| compound | symmetry | case | functional | mean outward shift of the defect site's first shell of neighbours [Å] | largest shift of a host atom [Å] |
|---|---|---|---|---|---|
| Mg₃CdF₈ | P2/m, monoclinic | neutral Mg monovacancy (V_Mg) (site 2 of 2), 24-site supercell | r2SCAN | 0.180 | 0.363 |
| TiWCu | P3m1 | neutral Cu-on-W antisite, 27-atom cell | PBE | 0.005 | 0.143 |
| Al₆Se₅S | Cm, monoclinic | neutral Al monovacancy (V_Al) (site 6 of 6), 36-site supercell | PBE+D3(BJ) | -0.669 | 1.196 |
| NaTlO2 | R-3m | neutral O vacancy, 28-atom cell | PBEsol | 0.055 | 0.131 |
| InAlPSb | P3m1, trigonal | neutral Al-on-P antisite defect (Al_P), 36-site supercell | PBEsol | 0.089 | 0.213 |
| Zr₃N₄ | I4₁/amd, tetragonal | neutral Zr monovacancy (V_Zr) (4-fold site), 28-site supercell | PBE | 0.200 | 0.200 |
| Nb₂Se₃Te | P3m1, trigonal | neutral Se monovacancy (V_Se) (site 1 of 3), 24-atom supercell at +1% (0001) epitaxial strain | PBE+D3(BJ) | 0.200 | 0.476 |
| Y₃Sc₂InN₆ | Pm, monoclinic | neutral Sc-on-Y antisite defect (Sc_Y) (site 3 of 3), 24-site supercell | PBEsol | -0.058 | 0.072 |
| MnFe₆Co | Amm2, orthorhombic | neutral Mn monovacancy (V_Mn), 32-site supercell | PBEsol | -0.054 | 0.084 |
| Ga₂Al₂N₃As | P3m1, trigonal | neutral As monovacancy (V_As), 32-site supercell | PBE | -0.289 | 0.407 |
| Na₅Cl₄Br | R3̄m, rhombohedral | neutral Cl monovacancy (V_Cl) (site 1 of 2), 30-site supercell | PBEsol | -0.001 | 0.004 |
| TiTaSiGe | Pmm2, orthorhombic | neutral Si monovacancy (V_Si) (8-fold site), 32-site supercell | PBEsol | -0.065 | 0.163 |
| GeSi₂C₂Sn | P3m1, trigonal | neutral C monovacancy (V_C) (next to 4 Si), 24-site supercell | r2SCAN | -0.251 | 1.334 |
| Fe₅Co₃ | Im3̄m, cubic | neutral Co monovacancy (V_Co), 32-site supercell | PBEsol | -0.071 | 0.071 |
| NbW₂MoSi₈ | P2/m, monoclinic | neutral Si monovacancy (V_Si) (next to 2 Nb, 5 Si and 3 W), 24-site supercell | LDA | -0.013 | 0.089 |
| calcite CaCO3 | R-3c | neutral C vacancy, 40-atom cell | r2SCAN | -0.143 | 0.403 |
| Si₂CGe | Cm, monoclinic | neutral C monovacancy (V_C), biaxial ε∥ = +2%, (101̄0) plane in the ordered lattice's basis, cell size 32 atoms | PBE | -0.248 | 1.605 |
| wurtzite SiGe | P63mc | neutral Si-on-Ge antisite, 48-atom cell | PBE | -0.045 | 0.045 |
| MgCdGa₄O₈ | F4̄3m, cubic | neutral Ga monovacancy (V_Ga), 28-site supercell | PBE | 0.228 | 0.280 |
| AlBN₂ | R3m, rhombohedral | neutral Al-on-B antisite defect (Al_B), 28-site supercell | r2SCAN | 0.204 | 0.204 |
| Bi₃Se₄ | R3̄m, rhombohedral | neutral Bi-on-Se antisite defect (Bi_Se) (3-fold site), 28-site supercell | r2SCAN+D3(BJ) | -0.031 | 0.168 |
| LaPdGa₆ | P4/mmm, tetragonal | neutral Pd monovacancy (V_Pd), 32-site supercell | PBE | -0.142 | 0.142 |
| Cd₂SnSe₃ | P3̄m1, trigonal | neutral Se-on-Sn antisite defect (Se_Sn), 24-site supercell | PBE | -0.033 | 0.416 |
| H₁₂CrN₄Cl₂I | C2/m, monoclinic | neutral I-on-Cl antisite defect (I_Cl), 40-site supercell | PBEsol | 0.224 | 0.492 |
| hexagonal-diamond Ge | P63/mmc | neutral Ge vacancy, under +1.2% of biaxial strain in the (0001) plane, 36-atom cell | PBEsol | -0.314 | 0.471 |
| Pt₂Al₃ | P3̄m1, trigonal | neutral Al-on-Pt antisite defect (Al_Pt), 30-site supercell | PBEsol | 0.059 | 0.197 |
| TiAs | P63/mmc | neutral As vacancy (site 2 of 2), 32-atom cell | PBEsol | 0.103 | 0.117 |
| Ti₈C₅ | R3̄m, rhombohedral | neutral C monovacancy (V_C) (site 3 of 3), 26-site supercell | PBE | 0.065 | 0.073 |
| zinc-blende CdSe | F4̄3m, cubic | neutral Se monovacancy (V_Se), 32-site supercell | PBE | -0.126 | 0.762 |
| Y₂ScAlO₆ | R3̄, rhombohedral | neutral Sc monovacancy (V_Sc), 40-site supercell | r2SCAN | 0.128 | 0.404 |
| cubic BAs | F-43m | neutral As-on-B antisite, 54-atom cell | PBEsol | 0.311 | 0.311 |
| GaBPAs | P3m1, trigonal | neutral As-on-B antisite defect (As_B), 36-site supercell | r2SCAN | 0.351 | 0.426 |